Calculated properties

compound, symmetry, functional, ΔE_f [eV per atom]
monoclinic Al₈N₄As₃P, "Cm, #8", r2SCAN meta-GGA, -0.8